Calculated properties

According to GGA-PBEsol, MnFeNi6 (space group Fm-3m) has an E_form of -0.1 eV atom⁻¹.
At the HSE03 level, YInGa2O6 (space group R3) shows a computed min. direct gap of 3.699 eV.